The band of the Si-H stretch of SiH bonded to two Cl and Si (one mode per cell) at the reacting site after the step SiH2Cl2(g) → SiHCl2* + H* (at the two atoms of one dimer (bare Si and bare Si)) on clean Si0.75Ge0.25(001)-2×1 (2.4 nm² cell) was studied in r2SCAN+rVV10 (remark: not checked against measurements; the product may have lower forms), where its IR intensity per cell from the dynamic dipole normal to the surface equals 0.3 km/mol.
The band of the Hf-O stretch of O bonded to Ge and Hf (mixed with the skeletal bend at Ge bonded to four O; one mode per cell) at the reacting site after the step Ge-O-H* + Hf(NMe2)4 → Ge-O-Hf(NMe2)3* + HNMe2 (earlier: GeCl4 binds at O-H and loses Cl as HCl, then H2O replaces the grafted group's Cl with OH, releasing HCl (three times)) on α-cristobalite SiO2(101) surface with 4.9 single silanol groups per nm² (1.6 nm² surface cell) was studied in rev-vdW-DF2 (remark: not checked against measurements; the product may have lower forms; less sure, as it couples to atoms that were held), where its IR intensity per cell from the dynamic dipole normal to the surface equals 39 km/mol.